Calculated properties

Calculations on trigonal V₃PtBe₈ in P3m1 with r2SCAN meta-GGA yield a closest Be–Be contact distance of 2.14 Å, a nearest-neighbour V–Be distance of 2.52 Å and a nearest-neighbour Pt–Be distance of 2.53 Å. Calculations on tetragonal Ti₂Mn₂Ir₂GaGe in P4̄m2 with r2SCAN meta-GGA yield a nearest-neighbour Ir–Ge distance of 2.66 Å, a nearest-neighbour Ti–Ir distance of 2.66 Å, a nearest-neighbour Ti–Mn distance of 2.66 Å and a nearest-neighbour Mn–Ga distance of 2.67 Å. Calculations on trigonal K₃CaPu₂O₉ in P3̄m1 with r2SCAN meta-GGA yield a nearest-neighbour Pu–O distance of 1.95 Å, a nearest-neighbour Ca–O distance of 2.31 Å and a nearest-neighbour K–O distance of 2.99 Å. Calculations on monoclinic CaIrF₅ in C2/c with r2SCAN meta-GGA yield a nearest-neighbour Ir–F distance of 1.99 Å and a nearest-neighbour Ca–F distance of 2.19 Å.